Calculated properties

At the ωB97X-D3(BJ) level, the product complex (PC) for the ligand exchange IrF6(g) + Ga(CH3)3(g) → Ir(CH3)F5(g) + Ga(CH3)2F(g) (quartet) shows a distance between the Ga and F atoms that become bonded in the reaction of 1.76 Å and a Mayer bond order (MBO) of the Ga–F bond created during the reaction of 0.99. At the ωB97X-D3(BJ) level, the product complex (PC) for the ligand exchange GaF3(g) + GeH4(g) → GaHF2(g) + GeH3F(g) (singlet) shows an interatomic distance R(Ga-F) for the bond cleaved during the reaction of 2.04 Å, a MBO of the Ga–F bond that breaks in the reaction of 0.33, an interatomic distance R(Ge-H) for the bond cleaved during the reaction of 4.46 Å, a MBO of the Ge–H bond that breaks in the reaction of 0.00, a distance between the Ga and H atoms that become bonded in the reaction of 1.54 Å and a Mayer bond order (MBO) of the Ga–H bond created during the reaction of 0.97.